KBa2PaO5 (Immm) | r²SCAN shifted to the HSE06 gap + SOC | a-axis refractive index at 589 nm 1.86 | refractive index along the b axis at 589 nm 1.86 | refractive index nc at 589 nm 1.92
Ba2CeNpS6 (P21/c) | r²SCAN+rVV10 shifted to the HSE06 gap | refractive index for 589 nm light polarised at an angle of 16° to the a-axis 2.80 | refractive index (589 nm, 51° from c) 2.83 | refractive index along the b axis at 589 nm 2.84
Y2VO5 (C2/c) | r²SCAN+U shifted to the HSE06 gap | refractive index along the b axis at 589 nm 1.94 | refractive index nc at 589 nm 1.95 | refractive index along a* (λ = 589 nm) 2.01
SiCH2Cl3 (P21/c) | r²SCAN+rVV10 shifted to the HSE06 gap | principal refractive index at 589 nm (axis nearly normal to the ab plane) 1.68 | refractive index along the b axis at 589 nm 1.68 | refractive index for 589 nm light polarised at an angle of 6° to the a-axis 1.71
C12H11Cl2HgNOS (P-1) | r²SCAN+rVV10 shifted to the HSE06 gap | principal refractive index at 589 nm (18° from b) 1.78 | refractive index (589 nm, 51° from c) 1.93 | refractive index (589 nm, 39° from c) 2.06
C5H9Cl5MoNO2 (P2_1) | r²SCAN+rVV10 shifted to the HSE06 gap | refractive index along the b axis at 589 nm 1.77 | refractive index (589 nm, 36° from c) 1.79 | refractive index for 589 nm light polarised at an angle of 42° to the a-axis 1.85
Sr2GeSe4 (P2_1/m) | r²SCAN+rVV10 shifted to the HSE06 gap | refractive index n for 589 nm light polarised nearly normal to the b–c plane 2.52 | refractive index (589 nm, 8° from c) 2.56 | refractive index along the b axis at 589 nm 2.59
CsCdHfF7 (Cmcm) | r²SCAN shifted to the HSE06 gap | a-axis refractive index at 589 nm 1.53 | refractive index along the b axis at 589 nm 1.52 | refractive index nc at 589 nm 1.52
AgHg(BF4)F2 (P1) | r²SCAN+rVV10 shifted to the HSE06 gap | refractive index for 589 nm light polarised at an angle of 23° to the a-axis 1.53 | principal refractive index at 589 nm (41° from b) 1.55 | refractive index (589 nm, 46° from c) 1.68
Ba4OI6 (P6_3mc) | r²SCAN shifted to the HSE06 gap + SOC | index of refraction at 589 nm for light polarized perpendicular to the c-axis 2.04 | refractive index nc at 589 nm 2.05
CaAu(SeO3)2 (C2/c) | r²SCAN shifted to the HSE06 gap | refractive index for 589 nm light polarised at an angle of 22° to the a-axis 1.85 | refractive index (589 nm, 24° from c) 2.06 | refractive index along the b axis at 589 nm 2.50
AgBr2Cl5 (P1) | r²SCAN+rVV10 shifted to the HSE06 gap | principal refractive index at 589 nm (25° from b) 1.75 | refractive index (589 nm, 37° from c) 2.45 | refractive index for 589 nm light polarised at an angle of 40° to the a-axis 3.11
C16H14N4 (P-1) | r²SCAN+rVV10 shifted to the HSE06 gap | refractive index for 589 nm light polarised at an angle of 29° to the a-axis 1.70 | principal refractive index at 589 nm (43° from b) 1.91 | refractive index (589 nm, 8° from c) 2.29
PbPa2O6 (P-3m1) | r²SCAN shifted to the HSE06 gap | index of refraction at 589 nm for light polarized perpendicular to the c-axis 2.31 | refractive index nc at 589 nm 2.44
RbTl2PaCl8 (P2/m) | r²SCAN+rVV10 shifted to the HSE06 gap | refractive index for 589 nm light polarised at an angle of 11° to the a-axis 1.86 | refractive index (589 nm, 27° from c) 1.94 | refractive index along the b axis at 589 nm 1.96
Ba3Y(BO3)3 (R-3) | r²SCAN shifted to the HSE06 gap | index of refraction at 589 nm for light polarized perpendicular to the c-axis 1.77 | refractive index nc at 589 nm 1.78